Computed values

[r2SCAN+rVV10] Ba₂MgAl₂As₄ [C2/m]: C46 = 9.3 GPa
[r2SCAN+rVV10] Y6RuTe2 [P-62m]: C11 = 91.7 GPa, C12 = 64.4 GPa, C13 = 39.7 GPa, C33 = 108 GPa, C44 = 50.7 GPa